{"formula": "Ru", "sg": "P63/mmc", "case": "ordered alloy with Ge on 1 of 16 Ru sites, neutral Ru15Ge cell of symmetry P-6m2", "xc": "r2SCAN", "remark": "good to about 1 Å³", "volume change per Ge atom relative to the pure host [Å3]": 1.0}